DFT results

Q: What does GGA-PBEsol give for La2Pd2In (space group P4/mbm)?
A: The mean atomic volume is 23.9 Å3/atom.

Task: estimate the WC result for La6C2BiSb (space group Fm-3m).
Answer: VRH Poisson's ratio 0.250, polycrystalline longitudinal sound velocity 4.158 km/s, isotropic aggregate VS 2.400 km/s and elastic Debye temperature θD 262.6 K

Task: estimate the r²SCAN result for Cd5SnS5Te (space group P3m1) (on the lattice of Pb5SnS5Te).
Answer: calculated VBM–CBM gap 1.05 eV

Task: estimate the PET-OMat-S (machine-learned potential) result for Ga2Al4N3As3 (space group Cm) (-2% uniaxial strain along [010]).
Answer: mean atomic volume 16.3 Å3/atom

Q: What does r²SCAN+D3(BJ) give for Zr4S2Se5Te (space group P3m1) (-0.5% biaxial strain in the (0001) plane)?
A: The ε⊥ (normal to the (0001) plane) is 0.241 %.

Q: What does rVV10 give for C7H9NO2S (space group P1) (at 3 GPa) (remark: doubtful: the cell isn't fully relaxed)?
A: The calculated VBM–CBM gap is 3.67 eV.

Task: estimate the r²SCAN result for CaCoRuGe2 (space group I-4m2).
Answer: unit-cell edge length a 4.094 Å, length of lattice vector c 10.21 Å, density 6.703 g/cm^3, average nearest-neighbor distance ⟨dNN⟩ 2.539 Å, minimum distance from Ca to its nearest neighbors 3.193 Å and longest Ca–X distance (X = first-shell neighbor) 3.272 Å

Task: estimate the LAK result for La2P (space group I4/mmm) (-2.25% biaxial strain in the (001) plane).
Answer: electronic density of states near the Fermi level (within about 0.2 eV) 1.103 states/eV per atom

Task: estimate the N12 result for BaIrGeO6 (space group P312) (+1% biaxial strain in the (0001) plane).
Answer: magnetic moment per atom 0.29 μB/atom

Task: estimate the GGA-PBEsol result for HfCrIr6 (space group P4/mmm).
Answer: C11 597.0 GPa, C12 137.3 GPa, C13 235.8 GPa, C33 514.4 GPa, C44 258.4 GPa and VRH Poisson's ratio 0.246

Q: What does MACE-MPA-0 (machine-learned potential) give for NaLiGe2Cl6 (space group R3)?
A: The GH is 2.77 GPa, the VRH Young's modulus is 7.37 GPa, the C11 is 15.04 GPa, the C12 is 6.45 GPa, the C13 is 2.39 GPa and the C33 is 12.75 GPa.

Q: What does r²SCAN+D3(BJ) give for N (space group C2/m) (at 1.5 GPa)?
A: The effective mass of electrons is 1.62 m₀.

Task: estimate the EAM (force field) result for bcc Co.
Answer: relative energy vs. the Pm-3n polymorph -100.2 meV/atom

Task: estimate the r²SCAN result for Pt3Mn4 (space group R3) (remark: not the ground state).
Answer: electronic density of states near the Fermi level (within about 0.2 eV) 0.585 states/eV per atom, spin polarization around the Fermi energy -41.72 %, GH 55.10 GPa, VRH Young's modulus 146.1 GPa, C11 237.0 GPa and C12 101.0 GPa

Task: estimate the r²SCAN result for La2Fe17 (space group R-3m) (+2% biaxial strain in the (0001) plane, other dimensions held).
Answer: magnetic moment per atom 2.22 μB/atom

Task: estimate the HSE12s result for Pd6BBi2 (space group Fm-3m).
Answer: calculated VBM–CBM gap 0.00 eV

Q: What does PBEsol+DMFT give for Fe3Pt2Ni (space group C2/m)?
A: The highest long-lived on-site d-electron moment in the paramagnetic (PM) phase is 2.453 μB and the largest instantaneous d-shell moment m_inst is 2.727 μB.

Q: What does r²SCAN give for BiNbO4 (space group Cmc2_1)?
A: The direction-averaged hole mass mh (harmonic mean) is 1.474 m₀.

Q: What does HSEsol give for AlBN2 (space group P3m1)?
A: The calculated VBM–CBM gap is 5.36 eV.

Task: estimate the MACE-MPA-0 (machine-learned potential) result for RuIn3 (space group P4_2/mnm) (-0.8% uniaxial strain along [100]).
Answer: mean atomic volume 22.7 Å3/atom

Task: estimate the LDA result for SrCuMnGe2 (space group I-4m2) (+3% uniaxial strain along [001], other dimensions held).
Answer: magnetic moment per atom 0.56 μB/atom

Q: What does PET-OMat-S (machine-learned potential) give for RhCuPt3 (space group I4mm)?
A: The mean atomic volume is 14.8 Å3/atom.

Task: estimate the r²SCAN result for Mn2B (space group Fddd) (+1.5% biaxial strain in the (100) plane).
Answer: longest B–X distance (X = first-shell neighbor) 2.167 Å and ε⊥ (normal to the (100) plane) -0.909 %

Q: What does r²SCAN give for C14 ZrMn2 (spins ferromagnetic)?
A: The magnetic moment per atom is 1.29 μB/atom.